| crystal | space group | case | method | remark | result |
|---|---|---|---|---|---|
| HfZrO4 | Pc | La on Zr's site next to N on O's site, an ordered alloy, in its lowest form at each charge | DFT-HSE06 | the supercell may bias an open shell's anisotropy; its two charges lie on unlike sites or axes; not checked against measurements | thermodynamic transition level ε(+1/0) relative to the valence band maximum at a hydrostatic volumetric strain of +1.5% 2.034 eV; (+1/0) charge transition level above the VBM at -2% biaxial strain in the (001) plane 1.756 eV; (+1/0) charge transition level above the VBM at +2% biaxial strain in the (001) plane 2.211 eV; defect level E(+1/0) − Ev, uniaxially stressed along [100] to +1% strain 1.980 eV |
| zinc-blende SiGe | F-43m | point defect Co_i, an ordered alloy, charge 0, spin 3/2, about Td symmetry, nucleus: Co with 4 Si at 2.44 to 2.45 Å and 6 Ge at 2.80 to 2.81 Å, part of the defect and with the most spin | r2SCAN on HSE06 geometries | not checked against measurements | ⁵⁹Co NQCC 0.00 MHz |
| a-InGaZnO (In:Ga:Zn = 1:4:1) | - | Ga atom (bonded to 4 O at 1.83 to 1.93 Å), melt-quench model no. 5, without defects | HSE06 on r2SCAN geometries | such values missed their lab check; a learned potential made the glass; the sign means little, as η is near 1 | ⁷¹Ga NMR quadrupolar coupling parameter C_Q -16.1 MHz |
| Al8SbAs7 | F-43m | point defect H_As, ordered alloy, 24g site, 4 Al neighbours at a mean 2.47 Å | DFT-HSE06 | - | (0/2+) CTL above the VBM 0.62 eV; (0/2+) CTL below the CBM 1.05 eV |
| reaction Ru(CH2CHCHCH2)(PhEt)* → Ru(PhEt)* + CH2CHCHCH2* on Ru(0001) precovered with 3.8 NH per nm² | - | 1.59 nm² cell, PhEt: ethylbenzene | harmonic transition-state theory on r2SCAN+rVV10//rev-vdW-DF2 | the same calculation in rev-vdW-DF2 missed its lab check on clean surfaces' barriers; the barrier may be far too high, as the path may not begin at the reactant's lowest pose; DFT didn't follow the whole path; may be too fast, as any rise to the separated fragments isn't counted | decadic logarithm of the reactive sticking coefficient at 300 °C in the absence of blocking by the layer 0.0 |
| regular As-As bond with added NH near the interface of Al2O3 on As-terminated GaAs(001) | - | depth 1.0 Å in the GaAs, upper As-terminated (001) face against Al2O3, interface 1 | DFT-HSE06 | one site in one model; shallow levels aren't counted; a lower structure may be missing; the passivant doesn't stay bonded at the defect; includes a wider rearrangement of the stack | stable charge state at the VBM of GaAs -1 e; thermodynamically stable charge state at EF = E_CBM in GaAs -2 e |
| m-zirconia | - | point defect Ag_Zr, charge -2, spin 1/2, about C1 symmetry, nucleus: Zr with 7 O at 1.97 to 2.28 Å, 3.84 Å from the atom with the most spin | PBEsol on HSE06 geometries | - | net unpaired spin inside the atomic Voronoi polyhedron 0.011 electrons |
| bare Al(111) | - | surface Al atom (bonded to 9 Al, and to B of the adsorbate; level with the adsorbate-free surface's top heavy atom; one of 2 alike) beside the adsorbed product of the step BH3 → BH2* + H*, coverage 0.91 per nm² | r2SCAN+rVV10 | the product may have lower forms | minimum bond distance r_min(Al–Al) 2.80 Å; Al-Al bond length (max) 2.95 Å; Al–B bond length to the adsorbate 2.18 Å |
| cleavage of the Si–O bond by aqueous F⁻ in the Si(OSiH3)F2-OSiH3 cluster model of SiO2 | - | 1 additional explicit water molecule(s), etchant 1 mol/L, associative pathway | ωB97M-V/SMD//B3LYP-D4 | this method missed its lab check; with so few waters the separated reactants lie too high, so the etchant seems too reactive | reactant complex (RC) electronic energy relative to infinitely separated reactants -27.7 kJ mol⁻¹; electronic energy ΔE of the first TS (formation of the silicon-fluorine bond) with the isolated reactants as zero -14.4 kJ mol⁻¹; ΔEel (separated reactants → INT1 adduct) -107.4 kJ mol⁻¹; Eel(TS2, Si–O forming) − Eel(separated reactants) -80.9 kJ mol⁻¹; E_elec rel. to isolated reactants (2nd intermediate, adduct) -87.5 kJ mol⁻¹; electronic energy of transition state 3, where the silicon–oxygen bond breaks and hydrogen is transferred, relative to infinitely separated reactants -23.0 kJ mol⁻¹ |
| an O vacancy near the interface of HfO2 on Ge(001) | - | 0.2 Å into the amorphous HfO2 from interface 2, the lower (001) face of Ge against HfO2, at a site bonded to 2 Ge + 1 Hf | DFT-HSE06 | one site in one model; the carrier is trapped on other atoms nearby | net spin magnetic moment in charge state +1 1 μ_B; shortest interatomic distance across the vacant site, Ge-Hf, for charge state q = +1 3.62 Å; peak single-atom spin from Hirshfeld population analysis, on Ge, in the +1 charge state 0.18 μ_B |
| titanium nitride | Fm-3m | vacancy-assisted beryllium migration, Ti-substitutional, in a pair with V_Ti, rich limits at Δμi = 0 or zero vacancy formation energy, whichever is reached first, without other compounds | RPBE on r2SCAN geometries | the same calculation in r2SCAN missed its lab check; diffusion in real samples may be far faster | Ea for diffusion, equilibrium cv, Ti-rich 4.41 eV; Ea for diffusion, equilibrium cv, N-rich 2.65 eV |
| Li atom inserted into amorphous Ru37Ta37N26 | - | inserted into the largest voids, then relaxed, average over sites | PBEsol on r2SCAN geometries | the same calculation in r2SCAN missed its lab check; a learned potential made the glass; single hops understate the barrier to diffusion | migration barrier of the lowest-energy single hop, relative to its starting site 0.87 eV; E_sol(TS) of the lowest-barrier hop, ref. bulk Li 0.55 eV |
| C | Fd-3m | Co on C's site, charge -2, spin 3/2, about Td symmetry, nucleus: C with 4 C at 1.52 to 1.55 Å, 3.92 Å from the atom with the most spin, mean of 12 alike | DFT-HSE06 | - | principal ¹³C hyperfine coupling constant of smallest magnitude 6.80 MHz; A(¹³C) principal value (second largest in magnitude) 6.81 MHz; largest-magnitude principal value of the ¹³C hyperfine tensor 9.03 MHz; part of the ¹³C hyperfine constant a_iso due to core-electron spin polarization -0.47 MHz |
| a-InGaZnO (In:Ga:Zn = 3:1:2) | - | O atom (bonded to 1 Ga and 3 Zn; 3.12 Å from the defect) at an O vacancy with one H 2.8 Å away (charge -1; as H on metal; the missing O was bonded to 1 In, 1 Ga and 2 Zn; the metals nearest to the vacant site are Ga at 1.5 Å, In at 1.8 Å, Zn at 2.7 Å, Zn at 2.9 Å and Zn at 3.0 Å) | LAK on r2SCAN geometries | such values missed their lab check; a learned potential made the glass; it may ionize in a larger cell; metals trap two of the electrons, and in HSE06 such forms are almost never as stable as charge +1 | electric quadrupole coupling constant C_Q of the O-17 nucleus -2.93 MHz |
| the reaction Mo(CH2CHCH2)Cp(CO)2* + O* → Mo(CH2CHCH2)(CO)2* + cyclo[CH(O)CHCHCHCH]* on Mo(321) precovered with 10.8 O per nm² | - | 1.67 nm² cell | rev-vdW-DF2 | this method missed its lab check on clean surfaces' barriers; an adsorbed state may be short-lived; it may split as it lands; the barrier may be far too high, as the path may not begin at the reactant's lowest pose; only an estimate, as no saddle converged | activation barrier from reactants adsorbed at infinite separation 3.13 eV |
| C2H4 adsorbed on the clean β-Ga2O3(010) surface | - | adsorbed as the whole molecule, 0.73 per square nanometre | rev-vdW-DF2//r2SCAN+rVV10 | the surface is metastable, as it has a lower form; a bond of the surface opens | E_slab+ads − E_slab − E_ads,free -1.87 eV |